Simulation summary

Formula; Symmetry; Theory; Remark; Average DOS within approximately ±0.2 eV of the Fermi level [states/eV per atom]
Ni₃In₄Sn; P4mm; DFT (r2SCAN); doubtful; 0.420